monoclinic SrFePuO5 (space group C2/c); r2SCAN+U shifted to the HSE06 gap; n_b(589 nm) 2.12; refractive index at 589 nm in a direction 5° from the a axis 2.14; refractive index at 589 nm nearly normal to the ab plane 2.22
monoclinic La2HBr3 (space group C2/m); r2SCAN+rVV10 shifted to the HSE06 gap; n_b(589 nm) 2.00; RI (589 nm, ⊥ bc plane) 0.84; refractive index n_c at 589 nm 2.16
SrSn2Te3 (space group Pmc21); r2SCAN+rVV10 shifted to the HSE06 gap; n (E ∥ a, λ = 589 nm) 4.24; n_b(589 nm) 4.83; refractive index n_c at 589 nm 4.91
rhombohedral CaBi2O4 (space group R3m); r2SCAN shifted to the HSE06 gap; n(E ⊥ c) at 589 nm 2.45; refractive index n_c at 589 nm 2.46
rhombohedral BaNi(CO3)2 (space group R-3); r2SCAN+U shifted to the HSE06 gap; n(E ⊥ c) at 589 nm 1.79; refractive index n_c at 589 nm 1.60
orthorhombic Sm2HfS5 (space group Pnma); r2SCAN shifted to the HSE06 gap; n (E ∥ a, λ = 589 nm) 2.97; n_b(589 nm) 3.06; refractive index n_c at 589 nm 2.96
rhombohedral Eu2Re6S11 (space group R-3c); r2SCAN shifted to the HSE06 gap; n(E ⊥ c) at 589 nm 3.43; refractive index n_c at 589 nm 3.58
monoclinic K2AcSbTe4 (space group P2/m); r2SCAN+rVV10 shifted to the HSE06 gap; refractive index at 589 nm nearly normal to the ab plane 3.23; refractive index at 589 nm in a direction 5° from the a axis 3.81; n_b(589 nm) 4.22